Simulation summary

Calculations on an O atom (neighbours Ga at 1.86 Å (which has 4 O), Zn at 1.99 Å (4 O), In at 2.14 Å (6 O); 2.71 Å from the defect) at an O vacancy (charge 0; the missing O was bonded to 3 In and 1 Zn; nearest metals In at 1.5 Å, In at 2.0 Å, In at 2.4 Å, Zn at 2.5 Å and Zn at 3.1 Å) in amorphous InGaZnO4 with HSE06 ΔSCF on r²SCAN geometries (remark: not checked against measurements; a learned potential made the glass) yield a core-level O 1s binding-energy shift (relative to its element's mean in the defect-free film) of 0.11 eV.